Calculated properties

crystal & system & functional & remark & +4/+2 CTL referenced to the 4H-SiC VBM [eV] & +3/+2 CTL referenced to the 4H-SiC VBM [eV] \\
\hline
a Si vacancy with added 2 H near the interface of nitrided SiO2 on 4H-SiC(11-20) & 2.2 Å into the 4H-SiC from interface 1 & HISS & one site in one model; one charge is only metastable; the passivant doesn't stay bonded at the defect; the defect moves or rebonds away from this site; includes a wider rearrangement of the stack; its rebonding leaves an atom further out short of a bond; its depth differs with its charge; the same calculation in HSE06 missed its lab check & -0.08 & -0.92 \\